Calculated properties

When solid Ta(C8H16N2)(C5Me5)(NHtBu) (C8H16N2 has SMILES C=C([N-]C(C)C)[N-]C(C)C) (molecular crystal, space group P21/c, 4 formula units per primitive cell) is calculated with rev-vdW-DF2, the mean bond length ⟨d(Ta–N)⟩ is 2.038 Å, the mean bond length ⟨d(Ta–C)⟩ is 2.440 Å, the shortest intermolecular carbon–hydrogen contact distance is 2.64 Å, the shortest intermolecular d(H···H) is 2.25 Å and the shortest intermolecular d(C···C) is 3.47 Å.